{"formula": "tetragonal GaGe₂Bi(110) surface", "sg": "No. 122", "case": "10.6 Å film", "xc": "DFT-HSE06", "theoretical band gap [eV]": 0.00}
{"formula": "hexagonal CaZnSi(11-20) surface", "sg": "No. 194", "case": "10.4 Å film", "xc": "DFT-HSE06", "theoretical band gap [eV]": 0.63}